Computed values

Task: estimate the DFT-r2SCAN result for an In atom (bonded to 4 O; 3.05 Å from the defect) at interstitial H (charge -1; as H on metal; nearest metals Zn at 1.7 Å, Zn at 1.7 Å, Zn at 2.6 Å, In at 3.0 Å and Zn at 3.1 Å) in amorphous In-Zn oxide (In:Zn = 1:3) (remark: not checked against measurements; a learned potential made the glass; usually not the lowest form at this charge; includes a lasting rearrangement of the glass; without the cell's charged background, about 0.2 eV higher per unit of positive charge; with the core hole its sign may differ).
Answer: initial-state In 1s binding-energy shift (relative to its element's mean in the defect-free film) 0.43 eV and initial-state In 1s binding-energy shift (relative to the same atom without the defect) 0.14 eV

Task: estimate the ωB97M-V//r²SCAN+rVV10 result for the reaction O-[C3H9Si]* + HfCp(OMe)3 → O-Hf(C5H5)(OMe)2* + [C3H9Si]OMe (HfCp(OMe)3 = (cyclopentadienyl)trimethoxohafnium) at a full inhibitor layer of (dimethylamino)trimethylsilane (bound by SiMe3(NMe2) + H* → SiC3H9* + C2H7N; 2.8 per nm²), less one molecule per cell, on amorphous SiO₂ surface bearing 4.1 OH groups per nm² (1.45 nm² cell) (remark: not checked against measurements; an unconfirmed saddle; one patch of a glass that a learned potential made; the slab has a lower form).
Answer: transition-state energy (relative to the separated reactants) 0.73 eV and activation barrier (from the adsorbed state) 1.57 eV

Task: estimate the DFT-PBEsol result for interstitial N at the Σ11 (113)[11̄0] STGB in CaF2-type NiSi₂ (one solute atom per 0.72 nm²) (remark: not checked against measurements).
Answer: Rice-Wang change in the work of separation per solute atom (negative if embrittling) (solute left where the cleavage finds it) -0.52 eV

Q: What does r²SCAN+rVV10 give for polar orthorhombic (Pca21) Hf0.5Zr0.5O2 with Ca on 3.12% of the cation sites and compensating vacancies on 1.56% of the O sites ((111) film at -3% biaxial strain, one quasi-random Zr16Hf15CaO63 cell, lowest unconstrained path found for polarization reversal in 32 formula units) (remark: not checked against measurements)?
A: The switching barrier is 22.8 meV per formula unit.

Q: What does rev-vdW-DF2 give for the phase change Ni₂(C₅H₅)₂(CO)₂ (solid) → Ni₂(C₅H₅)₂(CO)₂ (gas) (molecular crystal, space group P-1, 4 formula units per primitive cell, an ordered model of a disordered crystal) (remark: this method missed its lab check on differences between like compounds; this functional's sublimation energies depend on the pseudopotentials)?
A: The static sublimation energy (no vibrations) is 107.7 kJ/mol, the sublimation enthalpy at 298 K (estimated as the static energy minus 2RT) is 102.8 kJ/mol, the energy to separate the crystal into unrelaxed molecules is 108.9 kJ/mol and the energy change of a free molecule on relaxing from its shape in the crystal is -1.2 kJ/mol.

Q: What does RPBE//rev-vdW-DF2 give for MoO2Cl2 adsorbed on Mo(110) precovered with 8.0 Cl per nm² (1.12 nm² cell) (remark: the same calculation in rev-vdW-DF2 missed its lab check on clean surfaces; the layer rearranges into a higher form than its reference, and a lower one may exist; it may split as it lands)?
A: The change in adsorption energy from the clean surface (positive if weaker) is 4.14 eV.

Task: estimate the B2GP-PLYP-D3(BJ)//ωB97X-D3(BJ) result for the gas-phase ion-pair formation e⁻ + RhCp(NCMe) → RhCp⁻ + MeCN⁺ + e⁻ (NCMe: acetonitrile) (remark: not checked against measurements).
Answer: thermochemical threshold energy at 0 K 12.64 eV

Task: estimate the PBEsol + Landauer transport result for interstitial N at the Σ3 (112)[11̄0] symmetric tilt grain boundary in CsCl-type NiAl (2.49 solute atoms per nm²) (remark: the same calculation in r2SCAN missed its lab check on pure metals' clean boundaries).
Answer: specific resistance added to the clean boundary's 0.404 fΩ m², specific resistance 0.685 fΩ m², mean electron reflection probability 41.8 % and Landauer conductance per area 0.6112 ×10¹⁵ S/m²

Task: estimate the ωB97M-V/C-PCM//B3LYP-D4 result for the aqueous cleavage of the Si-O bond of SiF3-OSi(OSiH3)3 (a cluster model of SiO2) by HF with H3O⁺ (3 further explicit waters, etchant at 1 mol/L, its parts already together, associative path) (remark: this method missed its lab check).
Answer: Gibbs energy barrier at 25 °C (largest rise from the reactants or any minimum reached first) 67.0 kJ/mol and log10 of the Eyring rate per bond in s⁻¹ (25 °C, 1 mol/L of preassociated etchant) 1.1

Task: estimate the r²SCAN ΔSCF on r²SCAN+rVV10 geometries result for an O atom (in C2H6AlO3; bonded to C and O; accepting an H bond from O) of the adsorbed product of the step O-AlMe2* + O3 → O-AlMe(CH2-OOOH)* (earlier: AlMe3 monomer binds at O-H and loses Me as CH4) on hydroxylated α-Al₂O₃(0001) surface with 15.3 bridging OH groups per nm² (coverage 0.73 per nm²) (remark: not checked against measurements; the product may have lower forms; less sure, as electrons probably drifted into a level that the hole pulls down).
Answer: core-level O 1s binding-energy shift (relative to O bonded to O in gaseous O3) -4.27 eV and final-state (screening) part of the O 1s shift (relative to O bonded to O in gaseous O3) -1.99 eV

Task: estimate the HSE06-D3(BJ)//r²SCAN+rVV10 result for the etch step (*Si)SiBr3 → *SiBr + SiBr2(g) (SiBr2 leaving; once the site has reacted with 2 HBr) on silicon (100) surface in the 2×1 reconstruction with one hydrogen atom at each end of every dimer (1.18 nm² cell) (remark: r2SCAN+rVV10 missed its lab check on barriers; the saddle may be that of another motion).
Answer: activation barrier 1.44 eV and overall barrier (largest rise from any state to a later one, desorption included) 1.96 eV

Q: What does DD-PBE0 on HSE06 geometries give for Ti on In's site next to a vacancy of In in bixbyite In2O3 (space group Ia-3) (charge -1, spin 1/2, on the In site with 6 O at a mean 2.18 Å and the In site with 6 O at a mean 2.19 Å, about C1 symmetry, nucleus: In with 6 O at 2.13 to 2.23 Å, 4.7 Å from the atom with the most spin) (remark: this charge is never the stable one; the isotropic part lacks core polarization)?
A: The isotropic ¹¹⁵In hyperfine coupling a is -19.1 MHz and the axial ¹¹⁵In hyperfine coupling b (A∥ = a + 2b) is 0.99 MHz.

Task: estimate the DFT-r2SCAN result for ZnO (P63mc) at a doping level of 2.6×10²¹ cm⁻³ (6.25% substitution of Zn by In) (periodic array of neutral dopants, at the undoped r2SCAN lattice, no spin-orbit coupling) (remark: not checked against measurements; the Fermi level is uncertain).
Answer: Fermi level above the conduction band edge 1.710 eV

Q: What does r²SCAN+rVV10 give for a surface Ru atom (bonded to 9 Ru, and to Br of the adsorbate; level with the adsorbate-free surface's top heavy atom; one of 3 alike) beside adsorbed atomic Br on adsorbate-free Ru(0001) (coverage 0.99 per nm²)?
A: The shortest bond length Ru-Ru is 2.58 Å, the longest bond length Ru-Ru is 2.73 Å and the bond length Ru-Br (to the adsorbate) is 2.59 Å.

Q: What does B2GP-PLYP-D3(BJ)//ωB97X-D3(BJ) give for the gas-phase electron-impact dissociative ionization NbOF₂ + e⁻ → O⁺ + NbF₂ + 2e⁻ (remark: not checked against measurements)?
A: The thermochemical threshold energy at 0 K is 21.03 eV.

Q: What does DFT-r2SCAN give for Gd-doped layered hexagonal GaN (16.7% of cation sites, layers held flat) (clamped to the wurtzite phase's (0001) plane at -2% biaxial strain, one quasi-random Ga40Gd8N48 cell) (remark: not checked against measurements)?
A: The energy relative to the wurtzite film is 507.4 meV per formula unit.